First-principles data

With r2SCAN+rVV10, we obtain for Pmmn Cu3Al(021) on Fm-3m TbAs(100) a work of separation of 1.87 J/m², a shortest distance across of 2.37 Å and a contact potential of 0.74 eV. Calculations on H_i at the TiSi(111)/Si(001) interface (1.12×10¹⁴ cm⁻²) with HSE06 (remark: an idealized interface; the same calculation in r2SCAN failed its lab check) yield an energy relative to the main interface site (as an interstitial, in the interior of Si) of 2.11 eV, an energy relative to the main interface site (as an interstitial, in the interface) of 0.00 eV and an energy relative to the main interface site (as an interstitial, in the interior of TiSi) of 0.53 eV.